Simulation summary

Calculations on B in an interstitial position in 4H-SiC (4H polytype, charge 0, spin 1/2, about Cs symmetry, nucleus: C with 4 Si at 1.84 to 1.91 Å, 2.63 Å from the atom with the most spin, mean of 2 alike) with r2SCAN on HSE06 geometries (remark: this charge is never the stable one; in a test radical the isotropic part was over 25% off the all-electron value) yield an isotropic HFCC for ¹³C of 22.2 MHz and a b(¹³C) (where A∥ = a + 2b) of 2.99 MHz.